Compound	Space group	Case	Method	Result
rhombohedral Sb4SSe3Te2	R3m, #160	-	HSE06+D3(BJ)	theoretical Eg^dir 0.457 eV; direction-averaged hole mass mh (harmonic mean) 0.172 m₀
elpasolite GaKCs2F6	-	-	HSE06+BSE	ground-state direct-exciton binding energy 1.810 eV; lowest bright exciton energy 7.173 eV; refractive index at 589 nm including excitonic effects 1.552
trigonal Ni2Ga2Si (nickel gallium silicide)	P-3m1, #164	-	LDA	mean atomic volume 12.6 Å³ per atom
tetragonal intermetallic Co5Li	P4/mmm, #123	-	PBEsol	formation energy 0.12 eV per atom
cubic intermetallic LaAgZn2	F-43m, #216	-	PBEsol	frequency of the lowest Γ-point optical mode (negative values denote imaginary frequencies) 87.20 1/cm
rhombohedral Pd3WSe5 (palladium tungsten selenide)	R3, #146	-	PBEsol	bulk elastic modulus 99 GPa
trigonal ordered AlAs0.5Sb0.5	P3m1, #156	biaxial ε∥ = +1%, (0001) plane	HSE06	theoretical bandgap energy 0.89 eV
hexagonal AuHf4GeN2	P-6m2, #187	-	PBEsol	intrinsic resistivity at 300 K 31.3 μΩ-cm